First-principles data

Q: What does GFN1-xTB (tight binding) give for ZrIr₇ (No. 225)?
A: The bulk modulus is 173 GPa.

Q: What does rVV10 give for ScSb₅Te₉ (No. 156) (remark: doubtful: the gap is so narrow that the bands may be inverted)?
A: The mean electron mass is 0.29 m_e.

Task: estimate the DFT-PBEsol result for Sc₄RhCu₂In (No. 166) (at 8 GPa).
Answer: volume 16.6 Å³/atom

Q: What does DFT-PBEsol give for Mo₂TiN (No. 194)?
A: The theoretical band gap is 0.00 eV.

Task: estimate the PET-MAD-S 1.6 (machine-learned potential) result for TaW2Al6 (C222).
Answer: lowest optical phonon at the zone centre (negative if imaginary) -92.94 cm⁻¹

Q: What does hybrid DFT (HSE06) give for cesium hexabromotantalate(V) (No. 12)?
A: The volume is 41.9 Å³/atom.

Q: What does DFT (r2SCAN) give for Rb₂PbCd₂Se₄ (No. 12)?
A: The shortest distance from Cd to its first shell of neighbours is 2.587 Å and the longest distance from Cd to its first shell of neighbours is 2.801 Å.

Task: estimate the DFT-PBEsol result for Ba₂GaO₃Br (No. 129) (at 6 GPa).
Answer: volume 16.8 Å³/atom

Q: What does PET-OMAD-S (machine-learned potential) give for AgInSiSe₄ (No. 82)?
A: The energy of formation is -0.40 eV/atom.

Task: estimate the r²SCAN+rVV10 result for Hf₂S₂SeTe (No. 6) (Pm order with 40% unlike pairs).
Answer: volume 25.3 Å³/atom

Task: estimate the DFT (r2SCAN) result for Y₆C₂N (No. 12) (-1.5% biaxial strain in the (010) plane).
Answer: lattice constant a 15.63 Å, lattice constant b 3.612 Å, lattice constant c 7.200 Å, density 4.833 g/cm³, mean distance to the nearest neighbour 2.432 Å and shortest distance from Y to its first shell of neighbours 2.409 Å

Q: What does DFT (r2SCAN) give for Ga₂B₄AsSb₅ (No. 25)?
A: The density is 5.837 g/cm³, the mean distance to the nearest neighbour is 2.307 Å, the lattice constant a is 3.840 Å, the lattice constant b is 11.62 Å, the lattice constant c is 5.525 Å and the mean distance from the B site to its 4 nearest neighbours is 2.306 Å.

Task: estimate the DFT (r2SCAN) result for Mg3Pt3Ga2 (Immm).
Answer: density 10.66 g/cm³, mean distance to the nearest neighbour 2.684 Å, lattice constant a 3.847 Å, lattice constant b 4.032 Å, lattice constant c 16.03 Å and mean distance from the Ga site to its 12 nearest neighbours 2.775 Å

Q: What does SCAN+rVV10 give for LaZn₄ (No. 63) (+1.8% shear strain between [001] and [100])?
A: The density of states within about 0.2 eV of the Fermi level is 0.517 states/eV per atom.

Task: estimate the vdW-DF-cx result for Mn₂FePt₂CoAl₂ (No. 115).
Answer: net moment 1.13 μB/atom

Task: estimate the r²SCAN+SOC result for MnCo (R-3m) (remark: not the ground state; doubtful).
Answer: density of states within about 0.2 eV of the Fermi level 1.640 states/eV per atom

Task: estimate the PET-MAD-S 1.6 (machine-learned potential) result for Mg₂AgAu₃Zn₁₀ (No. 8).
Answer: volume 16.1 Å³/atom

Q: What does DFT-PBEsol give for In₂AlSb₃ (No. 139) (-1.5% uniaxial strain along [110])?
A: The volume is 25.8 Å³/atom.

Q: What does SevenNet-0 (machine-learned potential) give for W₂FeB₂ (No. 127)?
A: The volume is 10.6 Å³/atom.

Task: estimate the DFT (r2SCAN) result for Ni2Ge3Si (Aem2).
Answer: volume 14.3 Å³/atom

Q: What does hybrid DFT (HSE06) give for HfZrSnTe6 (P3m1) (+1.6% biaxial strain in the (11-20) plane)?
A: The density of states within about 0.2 eV of the Fermi level is 0.105 states/eV per atom.

Task: estimate the DFT (r2SCAN) result for Ti₄Mn₃Rh (No. 123) (-3% uniaxial strain along [110]).
Answer: lattice constant a 2.967 Å, lattice constant c 12.10 Å, density 7.167 g/cm³, mean distance to the nearest neighbour 2.516 Å, shortest distance from Mn to its first shell of neighbours 2.478 Å and longest distance from Mn to its first shell of neighbours 2.628 Å

Q: What does Tersoff (force field) give for GeSi₂ (No. 164) (-2.4% biaxial strain in the (0001) plane)?
A: The energy relative to the unstrained cell is 15.90 meV/atom and the mean in-plane stress, positive in tension is -5.227 GPa.

Q: What does DFT-PBEsol give for Cu4Al (I4/m)?
A: The volume is 11.9 Å³/atom.

Task: estimate the DFT-PBEsol result for alpha-cristobalite germanium dioxide (-2.4% uniaxial strain along [110]).
Answer: mean electron mass 0.45 m_e

Q: What does DFT-PBEsol give for MgNi₂Ga (No. 221)?
A: The bulk modulus is 123 GPa.

Q: What does DFT (r2SCAN) give for potassium manganese chloride (No. 221) (remark: doubtful)?
A: The mean electron mass is 3.07 m_e.

Q: What does r²SCAN+D3(BJ) give for Al₂CF₂ (No. 166)?
A: The mean electron mass is 0.48 m_e.

Q: What does WC give for nickel hexachlorostannate (No. 148)?
A: The net moment is 0.25 μB/atom.

Q: What does GW (G0W0 from r²SCAN) give for Ag₂HgSiS₂Te₂ (No. 5)?
A: The theoretical band gap is 1.16 eV.

Task: estimate the r²SCAN+D3(BJ) result for TaW₂S₄Se₂ (No. 156) (+0.75% biaxial strain in the (0001) plane).
Answer: strain normal to the (0001) plane -0.232 %

Task: estimate the r²SCAN+D3(BJ) result for ordered HfSe₂.₅S₀.₅ (No. 6) (on the lattice of Ti2Se5S).
Answer: density of states within about 0.2 eV of the Fermi level 0.133 states/eV per atom